Calculated properties

reactant complex of the gas-phase abstraction Sc(Me-amd)Cp2 + OH → Sc(CH3NC(CH2)NCH3)Cp2 + H2O, doublet; Me-amd: N,N'-dimethylacetamidinate by ωB97X-D3(BJ) => d(C–H) for the bond broken by the reaction 1.10 angstrom, C-H MBO (bond broken on reaction) 0.94, r(O–H) for the bond made in the reaction 2.69 angstrom, O-H Mayer bond order (bond formed by the reaction) 0.00
transition state of the gas-phase abstraction W((CH3)3CN)2(N(CH3)2)2 + CH3 → W((CH3)3CN)2(CH3NCH2)(N(CH3)2) + CH4, on the doublet surface by ωB97X-D3(BJ) => r_C–H (breaking bond) 1.27 angstrom, MBO(C–H) for the breaking bond 0.61, bond-forming C···H distance 1.46 angstrom, Mayer bond order (MBO) of the C–H bond being formed 0.43